Simulation summary

When a shorted capacitor of polar (Pca21) ZrO2 (001) between Mo(110) electrodes (8 cation planes thick, bcc Mo strained to fit the film, abrupt single-domain model, polarization counted from cubic fluorite, with 1/2 O removed and 1/2 F added for each outermost cation at its top interface, polarized toward the top interface) is calculated with LDA on r2SCAN+rVV10 geometries (remark: not checked against measurements; includes any change in the interface's reconstruction), the energy change from the stoichiometric interface (relative to O2 and F2 at 0 K, uncorrected) is 0.32 eV per O replaced. We ran PBEsol with a finer k-mesh on r2SCAN+rVV10 geometries on ferroelectric orthorhombic (Pca2_1) Hf<sub>0.5</sub>Zr<sub>0.5</sub>O<sub>2</sub>(001) sandwiched between RuAl(110) electrodes under short-circuit conditions (8 cation planes thick, ordered alloy, CsCl-type RuAl strained to fit the film, abrupt single-domain model, polarization counted from cubic fluorite, with 1/2 O removed and 1/2 F added for each outermost cation at its top interface, polarized toward the top interface) (remark: not checked against measurements; includes any change in the interface's reconstruction) and found that its energy change from the stoichiometric interface (relative to O2 and F2 at 0 K, uncorrected) is -0.11 eV per O replaced. We ran PBEsol on r2SCAN+rVV10 geometries on a polar orthorhombic Hf<sub>0.5</sub>Zr<sub>0.5</sub>O<sub>2</sub>(111) thin film (space group Pca2_1) with platinum (111) top and bottom electrodes shorted together (6 cation planes thick, ordered alloy, fcc Pt strained to fit the film, abrupt single-domain model, polarization counted from cubic fluorite, with 1/2 O removed and 1/2 N added for each outermost cation at its top interface, polarized away from the top interface) (remark: not checked against measurements; an energy is sensitive to the k-mesh; an electrode reconstructed in the reference capacitor; includes any change in the interface's reconstruction) and found that its energy change from the stoichiometric interface (relative to O2 and N2 at 0 K, uncorrected) is 2.88 eV per O replaced.